First-principles data

crystal & space group & case & method & remark & result \\
\hline
Cl6 Ge1 Na2 Zn1 & R3 & - & DFT (PBEsol) & - & elastic modulus C$_{13}$ 9.88 GPa; elastic modulus C$_{33}$ 16.23 GPa; elastic modulus C$_{44}$ 5.70 GPa; polycrystalline Poisson's ratio ν (Hill average) 0.318; longitudinal wave velocity of the polycrystalline aggregate 2.969 km/s; v$_t$ (polycrystal) 1.532 km/s \\
Mo3 V1 & Cmcm & - & MVS & - & DOS within ~0.2 eV of E$_F$ 0.526 states/eV per atom \\
Cd1 Cl6 Cs1 Tl1 & P312 & - & DFT (PBEsol) & - & formation energy per atom -1.21 eV per atom \\
K2ZrClI3Br2 & Cm & - & DFT (PBEsol) & - & volume 35.7 Å³/atom \\
ZnV2O6 & Amm2 & at 2 GPa & DFT (r2SCAN) & doubtful: the result may have an error that comes from the set-up or the analysis & distance from V to its farthest first-shell neighbor 1.838 Å \\
Cd1 Pb1 Sb4 Sn2 & I$\bar{4}$ & +1.6% biaxial strain in the (001) plane & rev-vdW-DF2 & - & DOS within ~0.2 eV of E$_F$ 0.393 states/eV per atom \\
KNaS & P63/mmc & - & DFT (LDA) & doubtful: it relaxed to a cell whose proportions differ from the given one's by over 8%; without LO-TO splitting & highest optical phonon frequency at Γ 257 cm-1 \\
HfSnO4 & Pmmm & - & DFT (PBEsol) & - & volume 12.4 Å³/atom \\
AgCu & P63/mmc & - & optB88-vdW & - & formation energy per atom 0.38 eV per atom \\
η-AuSn$_4$ & Ccce & +1.6% uniaxial strain along [100], other dimensions held & DFT (PBEsol) & - & DOS within ~0.2 eV of E$_F$ 0.461 states/eV per atom; uniaxial stress (+ tensile, − compressive) 1.429 GPa \\
Cd2 Cu1 In1 S4 & I$\bar{4}$2m & - & mTASK & - & m$_e$* 0.20 m_0 \\
ordered Zr$_3$Ga$_{0.5}$Al$_{0.5}$ & P$\bar{6}$m2 & - & PET-OMat-S (machine-learned potential) & - & volume 21.0 Å³/atom \\